At the TASK level, Cd6S3Se2Te (space group P3m1) shows an electron band mass of 0.18 m_e.
According to EV93, Na1 O4 P1 Pt1 (space group I4/mcm) (remark: doubtful) has an electron band mass of 2.20 m_e.